DFT results

Formula, Space group, Method, Result
Sn4GeSe6, "Cc, #9", r2SCAN+rVV10, energy above the ground-state hull 110 meV/atom; cohesive energy per atom 3.42 eV/atom; density ρ 5.05 g/cm³; formation energy E_f calculated with spin–orbit coupling (SOC) -0.313 eV/atom
Ir5In2Sn5, "I4mm, #107", r²SCAN, V_zz(In) 3.28 ×10²¹ V/m²; η of the EFG at In 0.21; magnitude of e²qQ/h at the In site 61.3 MHz; highest ν_NQR(In) 10.2 MHz